Within ωB97M-V//ωB97X-D3(BJ), the gas-phase dissociation ZnEt(NEt2)⁺ → Zn(NEt2) + C2H5⁺ (remark: not checked against measurements) is found to have a dissociation energy at 0 K of 3.91 eV.